Simulation summary

r2SCAN+rVV10 predicts that the CuAu3(100)/Nb2B3(010) interface has a work of separation of 3.75 J/m², a shortest distance across of 2.24 Å and a contact potential of 0.74 eV.

r2SCAN+rVV10 gives the HgCdTe2(001) [zincblende (100)]/InGaO3(10-12) interface a work of separation of 0.42 J/m², a shortest distance across of 2.55 Å and an interface dipole of -1.03 eV.

r2SCAN+rVV10 predicts that the Cu(100)/RuAs2(101) interface (remark: this method failed a lab check: work of separation) has a work of separation of 2.70 J/m².

r2SCAN+rVV10 predicts that Ca(111) on VC(001) (rock salt structure) has a work of separation of 1.89 J/m², a work of adhesion (at most twice the metal's surface energy) of 1.12 J/m², a contact angle of 0 degrees and a spacing of 2.27 Å.

r2SCAN+rVV10 gives the Tc(10-10)/SnTe(100) interface (remark: this method failed a lab check: work of separation) a work of separation of 2.31 J/m².

r2SCAN+rVV10 predicts that Pb(001) on SnO2(101) (rutile structure) (remark: this method failed a lab check: a work of adhesion's change between two substrates) has a work of separation of 1.01 J/m², a work of adhesion (at most twice the metal's surface energy) of 0.93 J/m² and a contact angle of 0 degrees.

r2SCAN+rVV10 gives the Y2C(0001)/cubic GeTe(111) interface (remark: this method failed a lab check: work of separation) a work of separation of 2.33 J/m².

r2SCAN+rVV10 predicts that the orthorhombic BaTiO3(100)/HfSiO4(110) interface has a work of separation of 1.49 J/m², a shortest distance across of 1.88 Å and an interface dipole of -1.57 eV.